Simulation summary

- CaZrSiGeO7 (space group P1, triclinic): WC (remark: doubtful: it includes the strain energy of another functional's geometry) E_mix (ref. CaZrSi2O7 and CaZrGe2O7, both C2) 2.627 meV atom⁻¹